DFT results

Formula  Method  Result
Mg(0001) deposited on Ir(111)  r2SCAN+rVV10  work of separation 3.52 J/m²; shortest distance across 2.54 Å; contact potential -1.77 eV
Ta₂Si(101) deposited on Pt₂Si₃(101̄0)  r2SCAN+rVV10  work of separation 3.56 J/m²; shortest distance across 2.38 Å; contact potential -0.948 eV
BeTe(110) deposited on Ca₃Ti₂O₇(100), lattice match 2  r2SCAN+rVV10  work of separation 0.952 J/m²; shortest distance across 1.48 Å; interface dipole 3.21 eV
two-layer arsenic (group 64)  r2SCAN+rVV10  work of separation 0.416 J/m²; shear stiffness 14.0 GPa/nm; gap between the layers' outermost nuclei 3.18 Å